Simulation summary

Calculations on hexagonal intermetallic Y3Cu2PdIn3 (P-62m) with DFT (LDA) (remark: doubtful) yield an energy of mixing from YCuIn and YPdIn in the P-62m structure of 16.32 meV/atom.